DFT results

crystal	space group	case	functional	remark	result	measured
rhombohedral Al4C3	R-3m	+3.38% shear strain between [0001] and [11-20]	HSE06	-	calculated E$_{g}$^dir 2.883 eV; direction-averaged hole mass m$_{h}$ (harmonic mean) 0.700 m0; elastic strain energy 4.736 meV/atom; shear stress 3.930 GPa	-
orthorhombic In$_{2}$GaS	Cmcm	(010)-plane biaxial strain: -1%	SCAN+rVV10	-	calculated energy gap 0.00 eV	-
monoclinic Sr$_{2}$SnH$_{8}$	C2/m	(001) in-plane biaxial strain of +2%, no out-of-plane cell relaxation	HSE06	-	calculated energy gap 3.06 eV	-
tetragonal Ba$_{3}$Bi$_{2}$O$_{7}$	I4/mmm	(001) in-plane biaxial strain of +3%, no out-of-plane cell relaxation	SCAN+rVV10	-	DOS near E$_{F}$ (about ±0.4 eV) 0.149 states/eV per atom	-
monoclinic TaMoCo$_{5}$Pt	C2	-	PET-OMat-S (machine-learned potential)	-	polycrystalline shear wave velocity 3.064 km s⁻¹; elastic-constant Debye temperature T$_{D}$ 438.5 K	-
monoclinic FePtNi$_{4}$	C2/m	-	PBEsol+DMFT	-	largest long-lived d-shell local moment in the paramagnetic state 2.586 μB; max. d-shell μ$_{inst}$ 2.802 μB	-
hexagonal Al$_{4}$SiC$_{4}$	P6$_{3}$mc	-	GLLB-SC	-	direction-averaged hole mass m$_{h}$ (harmonic mean) 1.085 m0	-
MnCo2Ni	P4/mmm	-	RPA@PBEsol	not the ground state; doubtful: it includes the strain energy of another functional's geometry	E$_{form}$ 0.16 eV atom⁻¹	-
monoclinic VMoAlGe$_{3}$	Cm	-	MACE-MPA-0 (machine-learned potential)	-	E$_{form}$ -0.19 eV atom⁻¹	-
B2 MnRh	-	-	PBEsol	-	DOS near E$_{F}$ (about ±0.2 eV) 0.779 states/eV per atom; average electron speed at the Fermi level 3.919 10⁵ m/s; DOS spin polarization near E$_{F}$ 76.59 %; max. atomic spin moment m$_{s}$ 3.388 μB	MnRh (tetragonal CuAu (L1_0) type, P4/mmm): ordered moment = 2.3 μB (for Mn, 77 K, neutron diffraction)
FeB-type TiB	-	(010)-plane biaxial strain: -2.4%	HSE06	-	DOS near E$_{F}$ (about ±0.2 eV) 0.326 states/eV per atom; elastic strain energy 22.59 meV/atom; average of the two in-plane principal stresses (tension taken as positive) -15.18 GPa	-
orthorhombic Nb$_{3}$Co$_{4}$Ge$_{4}$	Immm	-	PET-OMat-S (machine-learned potential)	-	E$_{form}$ -0.36 eV atom⁻¹	-
monoclinic CsRb$_{3}$Pb$_{2}$Sn$_{2}$	Pm	-	HSE06	-	calculated energy gap 0.00 eV	-
Cd4SnSTe2Se2	C2/m	on the lattice of Pb4SnSTe2Se2	HSE06	-	calculated energy gap 0.77 eV	-
rhombohedral Zr$_{5}$Si$_{4}$	R$\bar{3}$m	(0001)-plane biaxial strain: +2.25%	PBEsol	doubtful	elastic strain energy 4.620 meV/atom	-
ZrTiSe2Te2	P3m1	at 1.5 GPa	r2SCAN+rVV10	-	DOS near E$_{F}$ (about ±0.2 eV) 0.275 states/eV per atom	-
trigonal Hf$_{2}$Zr$_{2}$S$_{7}$Se	P3m1	-	mTASK	-	direction-averaged hole mass m$_{h}$ (harmonic mean) 0.370 m0	-
trigonal InAlPBi	P3m1	-	PET-OMat-S (machine-learned potential)	-	minimum optical phonon frequency ω$_{min}$ at the Γ point (imaginary modes negative) 44.56 cm^-1	-
tetragonal Pb$_{2}$Sn$_{2}$SSe$_{3}$	P4mm	-	BEEF-vdW	-	V/N 29.5 Å3/atom	-
tetragonal Mn$_{2}$B	I4/mcm	-	TASK	-	calculated energy gap 0.00 eV	Mn2B (phase not stated): band gap = 0 eV (a metal, no gap)
Ag3ZrF7	R3m	-	HSE06	doubtful	direction-averaged hole mass m$_{h}$ (harmonic mean) 4.210 m0	-
trigonal Ba$_{3}$Mg$_{2}$Cu$_{2}$As$_{4}$	P$\bar{3}$m1	fixed Ba$_{3}$Mg$_{2}$Cu$_{2}$Sb$_{4}$ cell	PBEsol	-	bulk modulus B$_{0}$ 24 GPa	-
Rh8Cu	I4/mmm	-	PBEsol	-	E$_{form}$ 0.06 eV atom⁻¹	-
tetragonal Ni$_{4}$BiSn$_{2}$Sb	I4/mmm	-	r2SCAN+rVV10	-	DOS near E$_{F}$ (about ±0.2 eV) 0.627 states/eV per atom	-
triclinic SnAu$_{2}$Cl$_{8}$	P$\bar{1}$	-	HSE06+D3(BJ)	-	calculated E$_{g}$^dir 1.516 eV	-
tetragonal FeRh$_{2}$Ga$_{3}$	P4/mmm	-	HSE06	-	calculated energy gap 0.00 eV	-
orthorhombic La$_{6}$In$_{2}$AlGe	F222	-	r2SCAN	-	DOS near E$_{F}$ (about ±0.2 eV) 0.701 states/eV per atom	-
hexagonal RbKAgSb	P$\bar{6}$m2	-	revTPSS	-	calculated energy gap 0.00 eV	-
orthorhombic HfTi$_{2}$B$_{4}$	Immm	-	HSE06	-	E$_{form}$ -0.99 eV atom⁻¹	-
HgCd6S7	R3m	-	PBEsol	-	E$_{form}$ -0.56 eV atom⁻¹	-
NbW3S3Se5	P3m1	+2% biaxial strain in the (0001) plane, other dimensions held	r2SCAN+D3(BJ)	-	DOS near E$_{F}$ (about ±0.4 eV) 0.236 states/eV per atom; elastic strain energy 11.94 meV/atom; average of the two in-plane principal stresses (tension taken as positive) 4.786 GPa	-
AgCu2AlTe4	I-42m	-	MS-PBEl	doubtful: it includes the strain energy of another functional's geometry	E$_{form}$ -0.18 eV atom⁻¹	-